low-cristobalite SiO2 (101) facet terminated by single silanols at 4.9/nm², surface O atom (bonded to Si, and to Hf of the adsorbate; 0.2 Å below the adsorbate-free surface's top heavy atom) beside the adsorbed product of the step O-Hf(C5H5)(NMe2)2* + O3 → O-Hf(C5H5)(NMe2)(NMeCH2-OOOH)* (earlier: HfCp(NMe2)3 binds at O-H and loses NMe2 as HNMe2), coverage 0.61 × 10¹⁴ cm⁻² by r2SCAN ΔSCF on r2SCAN+rVV10 geometries (remark: its lab check passed, but had no case like this; the product may have lower forms) → O 1s core-electron binding energy (CEBE) from the adsorbate-free substrate's vacuum level on a scale anchored to one measured line 536.68 eV, binding energy offset of the oxygen 1s photoemission peak from the substrate's own peak -1.30 eV, O 1s CLS in the initial-state approximation, relative to the substrate peak -0.54 eV, final-state component of the O 1s CLS (referenced to the substrate line) -0.76 eV
amorphous 1:4:1 indium-gallium-zinc oxide, In atom (bonded to 5 O; 3.41 Å from the defect) at an O vacancy (charge +2; the missing O was bonded to 2 In and 1 Ga; nearest metals Ga at 2.2 Å, In at 2.5 Å, In at 2.6 Å, Ga at 3.1 Å and In at 3.4 Å) by LAK on r2SCAN geometries (remark: such values missed their lab check, which had only other elements; a learned potential made the glass; the sign means little, as η is near 1) → ¹¹⁵In quadrupole coupling C_Q (eQV_zz/h) -162 MHz
Ru (P63/mmc), Br_i, most stable position, Br coordination: 4 Ru by r²SCAN → QTAIM atomic charge q(Br) -0.15 e, V_Bader(Br) 12.7 Å3
amorphous-phase Ga2O3, O atom (bonded to 3 Ga; to 4 Ga without the defect; 2.54 Å from the defect) at an O vacancy (charge 0; the missing O was bonded to 3 Ga; nearest metals Ga at 1.5 Å, Ga at 1.6 Å, Ga at 2.2 Å, Ga at 3.4 Å and Ga at 3.5 Å) by r²SCAN (remark: such values missed their lab check; a learned potential made the glass) → electric quadrupole coupling constant C_Q of the O-17 nucleus 4.90 MHz, EFG tensor asymmetry 0.76
aqueous-phase oxidation of SiH2(OH)-SnH3 (a cluster representing SiGeSn) at the Si-Sn bond by the HO2⁻ ion, microsolvated by 3 additional H2O, c(etchant) = 1 mol/L, oxidation in multiple steps by PBE0-D3(BJ)/SMD//B3LYP-D4 (remark: this method missed its lab check) → Gibbs free energy change from the separated reactants to the product complex at 25 °C -440.8 kJ mol⁻¹
Ta-Be compound Ta3Be2 (P4/mbm) by RPBE + Boltzmann transport (remark: the same calculation in r2SCAN missed its lab check; the phonons aren't converged; the mean free path is too short for Boltzmann transport to be reliable) → a-axis phonon-limited resistivity at 295 K 39.8 uOhm cm, electrical resistivity due to phonon scattering at 295 K, current along c 22.9 uOhm cm, orientationally averaged phonon-limited resistivity at 295 K 31.9 uOhm cm
gas-phase dissociation GeMe3F⁺ → GeMe2F⁺ + CH3 by ωB97M-V//ωB97X-D3(BJ) (remark: not checked against measurements) → E_diss at 0 K 0.84 eV
gas-phase fragmentation of ZnCl2⁺ to Cl⁺ and neutral ZnCl by ωB97M-V//ωB97X-D3(BJ) (remark: not checked against measurements) → E_diss at 0 K 5.66 eV
cyclo[CCCH2CHCCCHCH] adsorbed on Al/Ir-terminated IrAl(110) by rev-vdW-DF2 → net QTAIM charge on the adsorbate -1.82 e, ΔΦ (after minus before adsorption) at one adsorbate per 1.02 nm² -0.93 eV, highest adsorbate normal-mode frequency (harmonic approximation) 3083 cm⁻¹
the reaction SiClI3* → SiClI2* + I* on Si-terminated C54-TiSi2(111) by harmonic transition-state theory on optB88-vdW//rev-vdW-DF2 (remark: the same calculation in rev-vdW-DF2 missed its lab check on barriers) → log10 k_f(200 °C) in s⁻¹ 11.4, log10 k_f(300 °C) in s⁻¹ 11.7, log10 k_f(400 °C) in s⁻¹ 11.9, log10(k_rev/s⁻¹) at 300 °C, per site at unit coverages 1.2, log10 of the reactive sticking probability at 300 °C 0.0
neutral Li atom interacting with a neutral N atom in vacuum, lowest state found, referenced to the free atoms by scalar-relativistic r2SCAN (remark: not checked against measurements) → E_int at R = 0.05 Å 4502.5 eV, E_int at R = 0.07 Å 2904.9 eV, E_int at R = 0.1 Å 1772.0 eV, E_int at R = 0.125 Å 1273.5 eV, E_int at R = 0.15 Å 954.9 eV, E_int at R = 0.2 Å 576.6 eV
gas-phase dissociative electron attachment e⁻ + MoCl2(NCMe)2 → MoCl2(NCMe)⁻ + MeCN, NCMe: acetonitrile by r2SCAN-D4//ωB97X-D3(BJ) (remark: not checked against measurements; a ground state's spin is unsure) → thermochemical threshold E_th(0 K) -1.07 eV
clean Si(111)-2×2 with adatoms, band of the scissor of SiH2 bonded to two Si (one mode per cell) at the reacting site after the step Si2H6(g) → Si2H5* + H* (at an adatom and the nearest rest atom (bare Si and bare Si)), cell area 1.5 nm² by PBEsol (remark: the product may have lower forms) → harmonic vibrational frequency 854 cm⁻¹
pristine RuAl(110), surface Al atom (bonded to 6 Ru and 4 Al, and to Ru of the adsorbate; level with the adsorbate-free surface's top heavy atom; one of 2 alike) beside reacted RuCp2 (split into C10H9Ru (on Al and Ru) and H (on Ru)), coverage 1.00 × 10¹⁴ cm⁻² by PBEsol ΔSCF on r2SCAN+rVV10 geometries (remark: its lab check passed, but had no case like this; its calibration, in a metal, may not carry over; other products may be lower) → Al 2p3/2 core-level binding energy (CLBE, Fermi-level reference, aligned to one measured peak) 72.06 eV
Ni(EtCp)2 adsorbed on Ni-terminated δ-Ni2Si(100) (axes b < a < c) by rev-vdW-DF2 (remark: this method missed its lab check) → adsorbate binding energy (negative = attractive) -2.10 eV, formation energy referenced to solid Ni and gas-phase CH4 and H2 13.02 eV
O2 adsorbed on Co(0001), with a full layer of H in fcc hollows, coverage 1.19 per nm², intact by r2SCAN+rVV10 (remark: at best metastable, as a reacted form is lower in r2SCAN+rVV10) → slab deformation energy 0.00 eV, adsorbate deformation energy 0.00 eV, interaction energy of adsorbate and substrate frozen in their adsorbed geometries -0.12 eV, change in nonlocal dispersion energy on adsorption -0.09 eV, adsorption ΔZPE 0.01 eV, harmonic wavenumber of the highest-frequency adsorbate mode 1595 cm⁻¹
amorphous InGaZnO4 with a low mass density of 4.75 g cm⁻³, O atom (neighbours Zn at 1.89 Å (which has 4 O), In at 2.07 Å (3 O), In at 2.15 Å (5 O); 2.95 Å from the defect) at an O vacancy holding one H (charge 0; as H on metal; the missing O was bonded to 2 In, 1 Ga and 1 Zn; nearest metals Zn at 2.0 Å, Ga at 2.2 Å, In at 2.6 Å, In at 2.9 Å and Ga at 3.2 Å) by HSE06 on r2SCAN geometries (remark: not checked against measurements; a learned potential made the glass; this form is never the stable one in HSE06) → contact hyperfine parameter for O-17 -67.0 MHz, smallest-magnitude ¹⁷O A-tensor principal component -51.5 MHz, principal ¹⁷O hyperfine coupling constant of intermediate magnitude -51.9 MHz, ¹⁷O hyperfine tensor eigenvalue of greatest magnitude -97.6 MHz
the reaction C2H4* → CH2CH* + H* on Si-terminated NiSi2(111) by harmonic transition-state theory on r2SCAN+rVV10//rev-vdW-DF2 (remark: the same calculation in rev-vdW-DF2 missed its lab check on barriers) → log10 k_f(200 °C) in s⁻¹ -0.7, log10 k_f(300 °C) in s⁻¹ 1.7, log10 k_f(400 °C) in s⁻¹ 3.3, log10(k_rev/s⁻¹) at 300 °C, per site at unit coverages 3.0, log10 of the reactive sticking probability at 300 °C -4.2
aqueous-phase reaction of SiH2(OSiH3)–OSiH3 (HSQ cluster model) with HF plus H3O⁺ that breaks the Si–O bond, reactants plus 3 explicit H2O, preformed etchant complex conc. 1 M, associative mechanism by r2SCAN-D4/SMD//B3LYP-D4 (remark: this method missed its lab check; in ωB97M-V/SMD it lies below a neighboring minimum, so is no barrier from that side) → ΔG(TS2, 2 H transfers) vs. separated reactants at 25 °C 52.4 kJ mol⁻¹
polar Pca2₁ Hf0.5Zr0.5O2 containing Gd on 6.25% of cation sites together with compensating O-site vacancies on 1.56% of O sites, (001)-oriented film, ε = +1% (biaxial), one Hf15Zr15Gd2O63 special quasirandom structure, monodomain, x1 along the long cell axis, x3 along P referenced to fluorite by r²SCAN (remark: not checked against measurements) → C44 82 GPa, C55 67 GPa, C66 102 GPa
NiSi (nickel silicide) (Pnma), Al_Ni, rich limits from the elemental reference phases or the onset of spontaneous vacancy formation, neglecting secondary compound phases by PBEsol on r2SCAN geometries (remark: not checked against measurements) → defect formation energy of dissolved Al, Ni-rich chemical potentials, bulk Al reference 2.28 eV, defect formation energy of dissolved Al, Si-rich chemical potentials, bulk Al reference 1.10 eV
gas-phase reaction Mg(OiPr)2 + NH3 → Mg(NH2)(OiPr) + iPrOH by transition-state theory on PBE0-D3(BJ) (remark: not checked against measurements; the saddle lies below the separated products; the reactants first form a complex; the barrier from the reactants' complex may be much higher) → log10 of the effective first-order rate constant in s⁻¹ for 100 Pa of coreactant at 200 °C 2.5, log10 of the effective first-order rate constant in s⁻¹ for 100 Pa of coreactant at 300 °C 3.7, log10 of the effective first-order rate constant in s⁻¹ for 100 Pa of coreactant at 400 °C 4.5
beta-Si3N4 (P63/m), interstitial Ag, net spin 1 μB at charge -2 and 0 μB at charge -3 by r²SCAN (remark: one charge is never the lowest (negative U); such values missed their lab check) → FWHM at 0 K of the luminescence from hole capture by a centre of charge -3 0.57 eV
Mo(321) with adsorbed CCCHCCC by RPBE//rev-vdW-DF2 (remark: the same calculation in rev-vdW-DF2 missed its lab check) → formation energy w.r.t. CH4(g) + H2(g) 7.84 eV
diamond-cubic Ge, Zn_i, total magnetic moment 0 μB for q = +2 and 1 μB for q = +1 by DD-r2SCAN (remark: such values missed their lab check) → photoluminescence linewidth at 0 K for recombination of a conduction-band electron with the defect in charge state +2 0.04 eV
polar Pca2₁ Hf0.5Zr0.5O2 containing Mg on 3.12% of cation sites together with compensating O-site vacancies on 1.56% of O sites, (111)-oriented film, ε = -1% (biaxial), one Zr16Hf15MgO63 special quasirandom structure, monodomain, x1 along the long cell axis, x3 along P referenced to fluorite by PBEsol (remark: not checked against measurements) → C11 383 GPa, C22 383 GPa, C33 377 GPa, C23 131 GPa, C13 124 GPa, C12 155 GPa
m-ZrO2(-111) hydroxylated with 4.5 bridging OH nm⁻², MoCl5 adsorbed on a full inhibitor layer of butylphosphonic acid (bound by BuPO3H2 + OH* → PC4H10O3* + H2O; 4.5 per nm²), 1.33 nm² supercell by r2SCAN+rVV10 (remark: the reference layer relaxed to a lower form) → adsorbate net charge from Bader analysis -0.01 e
the gas-phase ligand exchange TaBr5 + AlH3 → TaHBr4 + AlH2Br by PBE0-D3(BJ)//ωB97X-D3(BJ) (remark: not checked against measurements) → H(TS) − ΣH(isolated starting reactants) at 298 K for step 2 of 2 on the singlet path -105.5 kJ mol⁻¹
4H-SiC (000-1) surface with the remaining sites H-covered, reaction BH2* → BH* + H* (decomposition of an adsorbed fragment; the group's H moves to a surface C atom that is two bonds from its site) at two neighbouring top atoms (C-BH2 and bare C), 0.98 nm² surface cell by transition-state theory on RPBE//r2SCAN+rVV10 (remark: r2SCAN+rVV10 missed its lab check on barriers) → log₁₀ of the first-order rate constant for barrier crossing at 1100 °C, in s⁻¹ 9.4, log₁₀ of the first-order rate constant for barrier crossing at 1350 °C, in s⁻¹ 10.0, log₁₀ of the first-order rate constant for barrier crossing at 1600 °C, in s⁻¹ 10.4
amorphous 3:1:2 indium-gallium-zinc oxide, O atom (bonded to 2 In and 2 Zn; 3.02 Å from the defect) at an O vacancy (charge 0; the missing O was bonded to 3 In and 1 Zn; nearest metals Zn at 1.5 Å, In at 2.0 Å, In at 2.4 Å, In at 2.7 Å and In at 3.4 Å) by LAK on r2SCAN geometries (remark: such values missed their lab check; a learned potential made the glass; includes a lasting rearrangement of the glass) → electric quadrupole coupling constant C_Q of the O-17 nucleus 4.50 MHz
vapor-phase conversion of SiCl(CH3)3 and Si2H6 into SiH(CH3)3 and SiH3SiH2Cl by exchange of ligands by CCSD(T)//ωB97X-D3(BJ) (remark: not checked against measurements) → ΔH‡ (298 K, singlet path, vs. separated reactants) 192.3 kJ mol⁻¹
Ge(NH2)2 + F⁻ channel of DEA to gaseous GeF(NH2)2 by B2GP-PLYP-D3(BJ)//ωB97X-D3(BJ) (remark: not checked against measurements) → thermochemical threshold E_th(0 K) -0.09 eV